Computed values

DFT (r2SCAN) gives lanthanum incorporated on the boron sublattice in zinc blende BP [F-43m, #216] (+1 charge state, spin 1/2, La relaxed off-center) (remark: rough, as its electronic state depends on the k-points; rough, as an atom is too loosely held to be harmonic) an on-site force constant of La along the softest direction of 6.6 eV/Å², an on-site force constant of La along the intermediate principal axis of 17.6 eV/Å² and a maximum principal value of the onsite force-constant tensor Φii of the lanthanum atom of 24.9 eV/Å².